## free pair of neutral neon and rhodium atoms, lowest-energy electronic solution found, classical scattering integral over the repulsive part of the pair potential, energy as ECM
scalar-relativistic Hartree-Fock results
remark: not checked against measurements
momentum-transfer cross section (at 100 eV): 3.21 Å²
momentum-transfer cross section (at 300 eV): 1.85 Å²
momentum-transfer cross section (at 1000 eV): 0.926 Å²
momentum-transfer cross section (at 3000 eV): 0.436 Å²